## ZnBeS2 (P-4m2, no. 115), negative charge carriers (e⁻)
r2SCAN + spin-orbit coupling results
thermopower at 900 K for a doping level of 1e+18 cm⁻³: -642 uV/K
thermopower at 900 K for a doping level of 1e+19 cm⁻³: -445 uV/K
thermopower at 900 K for a doping level of 1e+20 cm⁻³: -255 uV/K
thermopower at 900 K for a doping level of 1e+21 cm⁻³: -106 uV/K